Calculated properties

Compound	System	Method	Remark	Result
Cl on S's site beside Cl on S's site across the layer in free-standing monolayer 2H-WS2	-	HSE	not checked against measurements	binding energy (positive if they attract) (between neutral defects) 0.19 eV
CdTe (F-43m) at a substitutional Al doping level of 9.0×10²⁰ cm⁻³ (Cd-site dopant fraction x = 6.25%)	periodic dopant array, charge state q = 0, cell fixed to the undoped r2SCAN+rVV10 lattice, no SOC	r²SCAN	not checked against measurements	Fermi level above the conduction band edge (undoped host with as many electrons in rigid bands) 1.141 eV; density of states at the Fermi level (undoped host with as many electrons in rigid bands) 5.1e+21 per eV per cm³
a-In–Ga–Zn–O with cation ratio In:Ga:Zn = 3:2:1	Ga atom (bonded to 4 O; to 5 O without the defect; 3.77 Å from the defect) at interstitial H (charge -1; as H on metal; nearest metals Zn at 1.7 Å, In at 2.0 Å, Ga at 3.0 Å, In at 3.3 Å and Zn at 3.4 Å)	HSE06 on r2SCAN geometries	such values missed their lab check; a learned potential made the glass; usually not the lowest form at this charge; includes a lasting rearrangement of the glass	quadrupole coupling C_Q of ⁷¹Ga 14.5 MHz
P substituting for Si near the interface between HfO2 and Si(001)	0.4 Å below the upper HfO2/Si(001) interface (interface 1), in the Si	TASK	one site in one model; shallow levels aren't counted; includes a wider rearrangement of the stack	stable charge with the Fermi level at the VBM of Si 1 e; stable charge with the Fermi level at the CBM of Si -1 e